We ran transition-state theory on optB88-vdW//r2SCAN+rVV10 on the reaction [C4H11O3P]* + Ru(tmm)(CO)3 → [C4H11O3P]Ru(tmm)(CO)2* + CO (Ru(tmm)(CO)3 = tricarbonyl(trimethylenemethane)ruthenium) at a full inhibitor layer of butylphosphonic acid (bound by BuPO3H2 + OH* → PC4H10O3* + H2O; 3.4 per nm²) on amorphous TiO2 with 4.1 OH per nm² (1.46 nm² cell, gas at 10 Pa) (remark: not checked against measurements; one patch of a glass that a learned potential made; the separated products may be too high; with estimated vibrations) and found that its Arrhenius activation energy of desorption of the gaseous product (250 °C) is 0.26 eV and its log10 of the rate constant of desorption of the gaseous product in s⁻¹ (250 °C) is 11.8.

We ran rev-vdW-DF2 with HSE06 band edges on a B_{Zr} center in baddeleyite (zirconium oxide) (each chemical potential set to the energy per atom of the pure element) (remark: not checked against measurements) and found that its formation energy with Fermi level in mid gap is 5.28 eV and its most stable charge with Fermi level in mid gap is -1 e.

When the reaction CCC* → C2* + C* on Si-terminated ZrSi2(021) (axes c < a < b) is calculated with r2SCAN+rVV10//rev-vdW-DF2 (remark: not checked against measurements), the reaction energy (each species adsorbed separately) is -0.20 eV.

We ran PBEsol on rescaled r2SCAN geometries on a suspended 0.48 nm diameter [100]-oriented nanowire of IrAl [Pm-3m] (4-atom Al2Ir2 repeat unit) and found that its largest atomic magnetic moment is 0.42 μB, its lowest atomic magnetic moment (negative if opposed to the largest) is -0.01 μB and its net sum of the atomic magnetic moments (per 4-atom cell) is 0.82 μB.

When gaseous BHPh (name: hydrido(phenyl)boron) is calculated with ωB97M-V//ωB97X-D3(BJ) (remark: not checked against measurements), the adiabatic ionization energy is 6.35 eV.

When an O vacancy (charge +1; the missing O was bonded to 3 Ga; nearest metals Ga at 1.6 Å, Ga at 1.9 Å, Ga at 2.2 Å, In at 3.2 Å and Ga at 3.7 Å) in amorphous In-Ga oxide (In:Ga = 1:2) is calculated with HSE06 on r2SCAN geometries (remark: not checked against measurements; a learned potential made the glass; this form is never the stable one in HSE06), the standard deviation of the whole ESR pattern from In, Ga and H hyperfine splittings is 69.4 mT, the standard deviation of the whole ESR pattern from In, Ga and H hyperfine splittings (without the nucleus that adds most) is 33.0 mT and the participation ratio of the spin (as a share of a cell of about 180 atoms) is 0.039.

We ran LDA on r2SCAN+rVV10 geometries on a free-standing (001) film of 4 cation layers cut from polar orthorhombic (Pca21) Hf0.5Zr0.5O2 (polar axis c, Hf and Zr in alternate planes, with 1 × (F⁻ added on the positive face and O replaced by F on the negative face) per 26 Å² cell) (remark: not checked against measurements; rough, as the bare film leaves this phase) and found that its energy change from the bare film (per pair of charges put on the faces, taking up HF and giving off H2O, negative if favorable) is -2.004 eV.

When Ge-site Ni impurity at the 30-degree Shockley partial dislocation in germanium [Fd-3m] (Burgers vector 1/6⟨112⟩, line along ⟨110⟩, glide plane (111), core structure: glide set, with its core atoms paired along the line, one defect per 16.1 Å of line) is calculated with HSE06 on r2SCAN geometries (remark: not checked against measurements; an electronic state is unsure), the most stable charge state (at the core, Fermi level at mid-gap) is -2 e, the most stable charge state (in the bulk, Fermi level at mid-gap) is -1 e, the transition level above the bulk valence band (-1/-2, at the core) is 0.37 eV, the transition level above the bulk valence band (0/-1, in the bulk) is 0.10 eV and the transition level above the bulk valence band (-1/-2, in the bulk) is 0.40 eV.